compound & space group & case & functional & phononic part of the thermal conductivity [W/m·K] & monoisotopic lattice thermal conductivity [W/m·K] & lattice thermal conductivity at a grain size of 100 nm [W/m·K] & lattice component of thermal diffusivity [mm²/s] & constant-volume heat capacity [MJ/(m³ K)] & anharmonic phonon line width in % of frequency (heat-capacity-weighted average) \\
\hline
orthorhombic Rh2O3 & Pbcn, no. 60 & at T = 600 K & r2SCAN & 20 & 20 & 13 & 5.3 & 3.72 & 0.89 \\